DFT results

[DD-PBE0 on HSE06 geometries] β-Si3N4, substitutional Se on the N site (Se_N), charge +2, spin 1/2, on the N site with 3 Si at a mean 1.73 Å, about C3h symmetry, nucleus: Si with 4 N at 1.72 to 1.74 Å, 4.4 Å from the atom with the most spin, mean of 6 alike: integrated spin magnetization in the atom's Voronoi volume = 0.000 electrons
[PBEsol] a single F adatom on Ru(10-10) (remark: the same calculation in r2SCAN+rVV10 missed its lab check on barriers): lowest-barrier direction's hop activation energy = 0.114 eV, hopping diffusion barrier along the second easiest direction = 0.628 eV